Simulation summary

hybrid DFT (HSE06) run on Ga2Ni3Mn (P-3m1, trigonal), (10-10) face, slab thickness = 14.0 Å (remark: doubtful) finished: work function = 4.7 eV
HISS run on AlLa (Cmcm, orthorhombic), Cd dopant on an Al site (Cd_Al) (10-fold site), 1/16 substitution finished: density of states within about 0.4 eV of the Fermi level = 0.435 states/eV per atom